Simulation summary

1. BaTeS<sub>2</sub> (Imm2): r2SCAN+rVV10 centroid of the occupied S 3p PDOS (E<sub>VBM</sub> = 0) -2.81 eV